According to ωB97M-V//r2SCAN+rVV10 with a CCSD(T) cluster correction, the reaction Si2H6(g) + H* → Si2H5* + H2(g) (exchange with a surface group; the molecule's Si atom gives one of its own H atoms to the leaving group, and takes the surface's) at a surface Ge atom next to Si on hydrogen-covered silicon (001) 2×1 surface (surface supercell of 2.36 nm²) (remark: not checked against measurements) has an adsorption energy before reaction (negative if bound) of -0.49 eV, a reaction energy (from the separated reactants to the separated products) of -0.49 eV, a reaction energy (from the separated reactants to the adsorbed products, before desorption) of -0.56 eV and a desorption energy of the gaseous product of 0.07 eV. According to HSE06-D3(BJ)//r2SCAN+rVV10 with a CCSD(T) cluster correction, the reaction AsH3(g) → AsH2* + H* (dissociative adsorption) at the two atoms of the upper terrace's last dimer (bare Si and bare Si) on 2×1-reconstructed Si(001) with rebonded SB steps, otherwise H-terminated (surface supercell of 4.73 nm²) (remark: not checked against measurements) has an adsorption energy before reaction (negative if bound) of -0.56 eV and a reaction energy (from the separated reactants to the product) of -2.44 eV. According to RPBE//r2SCAN+rVV10, the reaction B(CH3)3(g) → B(CH3)2* + CH3* (dissociative adsorption) at two neighbouring top atoms (bare Si and bare Si) on otherwise H-passivated 4H-SiC(0001) (surface supercell of 0.98 nm²) (remark: not checked against measurements; its electronic state is in doubt) has an adsorption energy before reaction (negative if bound) of 0.30 eV and a reaction energy (from the separated reactants to the product) of -1.40 eV. At the HSE06-D3(BJ)//r2SCAN+rVV10 with a ωB97M-V cluster correction level, the etch step (*Ge)2(*GeCl)GeCl + HF(g) → (*Ge)2(*GeCl)GeF + HCl(g) (HF replacing Cl) on Ge(100)-(2×1), with one Cl on each dimer atom (1.28 nm² cell) (remark: not checked against measurements) shows an adsorption energy before reaction (negative if bound) of -0.26 eV, a reaction energy (from the separated reactants to the separated products) of 0.40 eV, a reaction energy (from the separated reactants to the adsorbed products, before desorption) of 0.25 eV and a desorption energy of the gaseous product of 0.15 eV. At the ωB97M-V//r2SCAN+rVV10 level, the ligand transfer F* + TiCl4 → Cl* + TiFCl3, which hands Cl to a top Ga atom (originally bonded to 3 F and 2 O; already with 1 Cl in place of as many F) on fluorinated beta-Ga<sub>2</sub>O<sub>3</sub>(010), 11.6 F/nm² (cell area 1.37 nm²) (remark: not checked against measurements; the surface is metastable, as it has a lower form) shows an adsorption energy before reaction (negative if bound) of -1.25 eV and a reaction energy (from the separated reactants to the adsorbed products, before desorption) of -1.45 eV. According to HSE06-D3(BJ)//r2SCAN+rVV10, the etch step (*O)GeF3 + HCl(g) → *OH + GeClF3(g) (HCl breaking the last Ge-O back bond; once the site has reacted with 2 HF; Ge in place of the reacting Si atom; the site also has a dative bond to *OH) on α-cristobalite SiO<sub>2</sub> cut along the (101) plane and hydroxylated to 4.9 Q³ Si–OH groups per nm² (in-plane cell area of 1.63 nm²) (remark: not checked against measurements) has an adsorption energy before reaction (negative if bound) of -0.41 eV, a reaction energy (from the separated reactants to the separated products) of -0.08 eV, a reaction energy (from the separated reactants to the separated products, at the best site found) of -0.24 eV and a reaction energy (from the separated reactants to the adsorbed products, before desorption) of -0.60 eV. At the HSE06-D3(BJ)//r2SCAN+rVV10 level, the ligand transfer F* + Al(C2H5)3 → C2H5* + AlF(C2H5)2, which hands C2H5 to a top Hf atom (originally bonded to 5 F and 1 O) on non-crystalline HfO<sub>2</sub> with 6.7 F atoms per square nanometre (cell area 1.19 nm²) (remark: not checked against measurements; one patch of a glass that a learned potential made; the surface is metastable, as it has a lower form) shows an adsorption energy before reaction (negative if bound) of -1.72 eV, a reaction energy (from the separated reactants to the separated products) of 0.11 eV, a reaction energy (from the separated reactants to the adsorbed products, before desorption) of -1.84 eV and a desorption energy of the gaseous product of 1.95 eV. At the HSE06-D3(BJ)//r2SCAN+rVV10 level, the reaction N-H* + SiMe3(NEt2) → N-SiMe3* + HNEt2 (first ligand exchange) on β-Si<sub>3</sub>N<sub>4</sub>(0001), surface coverage 6.0 NH<sub>2</sub> nm⁻² and 6.0 NH nm⁻² (surface supercell of 1.50 nm²) (remark: not checked against measurements) shows an adsorption energy before reaction (negative if bound) of -0.69 eV and a reaction energy (from the separated reactants to the separated products) of -0.57 eV. According to HSE06-D3(BJ)//r2SCAN+rVV10, the reaction B2H6(g) → BH3* + BH3(g) (dissociative adsorption; one BH3 stays on the Si atom) at the two atoms of one dimer (bare Si and bare P) on otherwise hydrogen-covered silicon (001)-(2×1) surface (surface supercell of 2.36 nm²) (remark: not checked against measurements) has an adsorption energy before reaction (negative if bound) of -0.30 eV, a reaction energy (from the separated reactants to the separated products) of 1.19 eV and a reaction energy (from the separated reactants to the separated products, at the best site found) of 0.74 eV. According to rev-vdW-DF2//r2SCAN+rVV10, the reaction O-H* + Ta(NtBu)(NEt2)3 → O-Ta(NtBu)(NEt2)2* + HNEt2 (first ligand exchange) on amorphous InGaZnO<sub>4</sub> with 6.9 OH groups per square nanometer (surface supercell of 1.16 nm²) (remark: not checked against measurements; one patch of a glass that a learned potential made) has an adsorption energy before reaction (negative if bound) of -1.33 eV, a reaction energy (from the separated reactants to the separated products) of -1.43 eV, a reaction energy (from the separated reactants to the separated products, at the best site found) of -2.19 eV and a reaction energy (from the separated reactants to the adsorbed products, before desorption) of -1.37 eV. According to rev-vdW-DF2//r2SCAN+rVV10, the reaction NH3(g) + CH3* → NH2* + CH4(g) (exchange with a surface group; the molecule's H atom bonds to the surface group's C atom, and the rest of the molecule stays on the surface) at a surface Sc atom next to Ga on GaN(0001) surface with spectator H adatoms away from the reaction site (H on 3 of every 4 surface atoms, including a neighbouring Ga, 1.05 nm² slab cell) (remark: not checked against measurements) has an adsorption energy before reaction (negative if bound) of -1.82 eV, a reaction energy (from the separated reactants to the separated products) of -2.18 eV, a reaction energy (from the separated reactants to the adsorbed products, before desorption) of -2.41 eV and a desorption energy of the gaseous product of 0.24 eV. According to RPBE//r2SCAN+rVV10, the reaction SiHCl3(g) → SiHCl2* + Cl* (dissociative adsorption) at the two atoms of one dimer (bare Si and bare Si) on Si(001)-2×1 with H background coverage around the reaction site and one Sn surface atom at the nearest like site not bonded to that site (surface supercell of 2.36 nm²) (remark: not checked against measurements) has an adsorption energy before reaction (negative if bound) of 0.15 eV and a reaction energy (from the separated reactants to the product) of -1.57 eV. According to RPBE//r2SCAN+rVV10, the ligand transfer Cl* + Zn(C2H5)2 → C2H5* + ZnCl(C2H5), which hands C2H5 to a top Cu atom (originally bonded to 4 Cl) on (001) CuCl<sub>2</sub> surface (cell area 1.67 nm²) (remark: not checked against measurements; a lower magnetic state may exist; its electronic state is in doubt) has an adsorption energy before reaction (negative if bound) of 0.07 eV, a reaction energy (from the separated reactants to the adsorbed products, before desorption) of -0.09 eV and a reaction energy (from the separated reactants to the separated products, in the surface's lowest form found) of -0.60 eV. At the ωB97M-V//r2SCAN+rVV10 level, the ligand transfer O* + Hacac → O-H* + acac*, which hands acac to a top Sn atom (originally bonded to 5 O) on bare r-SnO<sub>2</sub>(110) (r = rutile) (cell area 1.29 nm²) (remark: not checked against measurements; sensitive to the slab's thickness) shows an adsorption energy before reaction (negative if bound) of -2.36 eV and a reaction energy (from the separated reactants to the product) of -3.46 eV. According to HSE06-D3(BJ)//r2SCAN+rVV10, the reaction O-H* + ZnCl2 → O-ZnCl* + HCl (first ligand exchange) on OH-covered bixbyite In<sub>2</sub>O<sub>3</sub>(111), bridging OH site density 3.4 per nm² (surface supercell of 1.78 nm²) (remark: not checked against measurements) has an adsorption energy before reaction (negative if bound) of -2.59 eV, a reaction energy (from the separated reactants to the separated products) of -0.16 eV, a reaction energy (from the separated reactants to the adsorbed products, before desorption) of -0.39 eV and a desorption energy of the gaseous product of 0.23 eV. At the ωB97M-V//r2SCAN+rVV10 level, the reaction O-H* + SnBr4 → O-SnBr3* + HBr (first ligand exchange) on OH-covered wurtzite ZnO(0001) with 5.6 bridging OH groups per nm² (surface supercell of 1.08 nm²) (remark: not checked against measurements; the polar slab has an unscreened field) shows an adsorption energy before reaction (negative if bound) of -2.94 eV, a reaction energy (from the separated reactants to the separated products) of -0.20 eV, a reaction energy (from the separated reactants to the separated products, at the best site found) of -1.24 eV, a reaction energy (from the separated reactants to the adsorbed products, before desorption) of -0.63 eV and a desorption energy of the gaseous product of 0.44 eV.